We ran vdW-DF-cx on W$_2$P (#129) and found that its ΔH$_f$ is -0.18 eV/atom.
When NaCa$_5$Nb$_6$O$_{19}$ (#36) is calculated with r2SCAN meta-GGA, the ΔH$_f$ is -3.05 eV/atom.
We ran HSE06 hybrid DFT on LiSrP (#194) and found that its ΔH$_f$ is -1.09 eV/atom.
We ran HSE06 hybrid DFT on SrB$_5$C$_2$N$_2$H$_3$ (#1) and found that its ΔH$_f$ is -0.61 eV/atom.
When YPt$_2$Sn (#194) is calculated with r2SCAN meta-GGA, the ΔH$_f$ is -1.08 eV/atom.
When MoReB (#69) is calculated with r2SCAN meta-GGA, the ΔH$_f$ is -0.31 eV/atom.
When BaNbSiN (P4/nmm) is calculated with r2SCAN meta-GGA, the ΔH$_f$ is -0.67 eV/atom.
When Ba$_3$TeO$_6$ (barium orthotellurate) (#148) is calculated with r2SCAN+rVV10, the ΔH$_f$ is -2.48 eV/atom.
When La$_3$GdW$_6$O$_{23}$F (#1) is calculated with r2SCAN meta-GGA, the ΔH$_f$ is -2.84 eV/atom.
We ran r2SCAN meta-GGA on Bi$_2$S (#164) and found that its ΔH$_f$ is -0.19 eV/atom.
When Na$_3$Pr$_2$YO$_6$ (#70) is calculated with r2SCAN+rVV10, the ΔH$_f$ is -2.95 eV/atom.
When ThHfO$_4$ (#13) is calculated with r2SCAN+rVV10, the ΔH$_f$ is -4.01 eV/atom.